Computed values

Compound	Space group	Case	Method	Result
Ta₂PdS₆	C2/m, no. 12	In_Pd, 1 of 5 replaced	r²SCAN+rVV10	lattice parameter along the a axis 11.97 Å; b lattice parameter 3.276 Å; c 10.04 Å; average distance from the dopant site to its 4 nearest neighbors 2.520 Å; ΔV_atom/V_atom 1.159 %
WSnS3Te	Imm2	(110) surface, 10.5 Å film	r²SCAN+rVV10	workfunction 5.2 eV